{"formula": "tetragonal In3GaP4 (indium gallium phosphide)", "sg": "No. 121", "xc": "derived from HSE06, and from the study of doping limits (r2SCAN+rVV10, against HSE06's band edges)", "width of the Fermi-level window between the doping limits [eV]": 2.63}
{"formula": "hexagonal ScRuSn intermetallic", "sg": "No. 189", "xc": "DFT-r2SCAN", "formation energy per atom [eV per atom]": -0.6}
{"formula": "monoclinic BeZnSi2N4", "sg": "No. 7", "xc": "DFT-r2SCAN", "energy separation to the next conduction band at the CBM [eV]": 1.33, "smallest energy separation to the next band among states near the valence band maximum [eV]": 0.00, "mh* along the lightest direction [m₀]": 0.85, "hole effective mass in the heaviest direction [m₀]": 3.79, "splitting between the spin-up and spin-down valence band maxima [eV]": 0.00, "VB1–VB2 splitting at the VBM [eV]": 0.01}
{"formula": "TiB", "sg": "Pnma", "xc": "r2SCAN+rVV10", "net magnetization [μ_B/atom]": 0.0}
{"formula": "orthorhombic Cs2AgTaS4 (cesium silver tantalum sulfide)", "sg": "No. 70", "xc": "r2SCAN+rVV10", "G-modulus [GPa]": 8, "Young's modulus E [GPa]": 20}
{"formula": "orthorhombic Ba2ZnAs2 (barium zinc arsenide)", "sg": "No. 72", "xc": "DFT-HSE06", "theoretical min. direct gap [eV]": 1.36, "density ρ [g/cm³]": 5.29, "energy relative to competing phases [meV atom⁻¹]": -67}
{"formula": "Hf2TcGa2", "sg": "Pbam", "xc": "DFT-r2SCAN", "formation energy per atom [eV per atom]": -0.6}
{"formula": "SrCrF4", "sg": "I4/mcm", "xc": "DFT-HSE06", "theoretical min. direct gap [eV]": 4.92, "density ρ [g/cm³]": 4.02, "energy relative to competing phases [meV atom⁻¹]": -25, "experimental value": "SrCrF4 (I-4c2): density = 4.07 g/cm³ (X-ray density, X-ray diffraction)"}